Calculated properties

Within r²SCAN, SbSeTe (space group C2/m, No. 12) is found to have a formation energy of -0.15 eV per atom.